Simulation summary

| Formula | Space group | Case | Theory | Result |
|---|---|---|---|---|
| TaAu | P4/nmm | - | rev-vdW-DF2 | lowest optical phonon at the zone centre (negative if imaginary) 51.35 cm⁻¹ |
| Sn₄PbGeSi₂ | Cm | +1.5% (001) biaxial strain | PBEsol | density of states within about 0.2 eV of the Fermi level 0.144 states/eV per atom; energy relative to the unstrained cell 3.270 meV/atom; mean in-plane stress, positive in tension 1.137 GPa |